First-principles data

r2SCAN+rVV10 gives Cu(110) + 8.4 H/nm² (adsorbed on the bare surface) (simulation cell with a 0.72 nm² cross-section parallel to the surface) an average Bader charge, before surface modification, on surface Cu atoms that receive 1 added H of -0.01 e, a ⟨q_Bader⟩ after modification, surface Cu coordinated by 1 added H of 0.12 e, a mean interatomic distance, prior to modification, along the Cu–Cu back bonds that stay intact, for surface Cu binding 1 added H of 2.493 angstrom and a final mean length of surviving Cu–Cu back bonds at surface Cu coordinated by 1 added H of 2.515 angstrom.